| crystal | system | functional | remark | E_B(Mo 3d5/2) (E_F = 0, calibrated to one experimental line) [eV] | Mo 3d5/2 chemical shift referenced to the substrate's own Mo 3d5/2 line [eV] |
|---|---|---|---|---|---|
| clean (110) surface of molybdenum | surface Mo atom (bonded to 10 Mo, and to 2 Cl and P of the adsorbate; 0.3 Å above the adsorbate-free surface's top heavy atom) beside reacted PCl3 (split into P (on Mo) and 3 × Cl (on Mo)), θ = 0.89 nm⁻² | RPBE ΔSCF on r2SCAN+rVV10 geometries | its lab check passed, but had no case like this; other products may be lower | 227.97 | 0.08 |